First-principles data

At the r2SCAN level, VMo2RuCN in Imm2 shows a ρ_calc of 8.817 g/cm3, a mean nearest-neighbor separation of 2.055 Å, an average distance d_avg from Mo to the 3 nearest atoms of 2.093 Å and an average distance d_avg from V to the 3 nearest atoms of 2.061 Å.
At the r2SCAN level, Zr2PtNi in Pmn2_1 shows a ρ_calc of 10.09 g/cm3, a mean nearest-neighbor separation of 2.732 Å, a lattice parameter along the a axis of 4.225 Å, a b-axis length of 6.340 Å, a c-axis lattice parameter of 5.358 Å and an average distance d_avg from Ni to the 9 nearest atoms of 2.768 Å.
At the r2SCAN level, Mg2RhIn in Cmcm shows a ρ_calc of 6.266 g/cm3, a mean nearest-neighbor separation of 2.821 Å, a lattice parameter along the a axis of 5.855 Å, a b-axis length of 10.26 Å, a c-axis lattice parameter of 4.702 Å and an average distance d_avg from Rh to the 12 nearest atoms of 2.905 Å.
According to r2SCAN, ordered Zr0.5Ti1.5B in Cm has a ρ_calc of 5.064 g/cm3, a mean nearest-neighbor separation of 2.203 Å, a lattice parameter along the a axis of 11.63 Å, a b-axis length of 3.103 Å, a c-axis lattice parameter of 4.757 Å and an interaxial angle β in the conventional cell of 101.7 degrees.